Simulation summary

transition-state theory with Eckart tunneling on PW6B95-D3(BJ)//ωB97X-D3(BJ) run on gas-phase reaction HfCp2Cl2 + cyclo[NHSiH2NHSiH2] → Hf(NHSiH2NHSiH2(cyclo[CHCHCHCHCH]))CpCl2, second reactant: a molecular model of a silazane ring of two Si; surface modeled: silicon nitride (remark: not checked against measurements; another of the model's groups binds in the highest saddle, which may lie too low; a structure keeps a stray imaginary mode; part of the path wasn't followed, so the barrier may be higher) finished: common logarithm of the high-pressure limiting rate coefficient in cm³ molecule⁻¹ s⁻¹ at 100 °C = -26.1, common logarithm of the high-pressure limiting rate coefficient in cm³ molecule⁻¹ s⁻¹ at 200 °C = -24.1, common logarithm of the high-pressure limiting rate coefficient in cm³ molecule⁻¹ s⁻¹ at 300 °C = -22.7, common logarithm of the high-pressure limiting rate coefficient in cm³ molecule⁻¹ s⁻¹ at 400 °C = -21.7